crystal; case; theory; remark; result
interstitial N near the a-Al2O3/a-InGaZnO4 interface; 1.1 Å into the amorphous InGaZnO4 from interface 1, bonded to 1 Ga + 2 O at charge +3, bonded to 1 Al + 1 Ga + 1 O + 1 Zn at charge -1; HSE06 hybrid DFT; "one site in one model; a lower electronic state wasn't relaxed; not converged with the cell's size; this method missed its lab check"; effective correlation energy U (negative for negative-U behavior), charge state +2 -0.39 eV
V_Si near the nitrided SiO2/4H-SiC interface on the polar faces; 5.8 Å into the 4H-SiC from interface 1, the Si face, (0001), of 4H-SiC against nitrided SiO2, at a site bonded to 4 C; HSE06 hybrid DFT; "one site in one model; the defect moves or rebonds away from this site; this method missed its lab check"; effective correlation energy U (negative for negative-U behavior), charge state -1 0.21 eV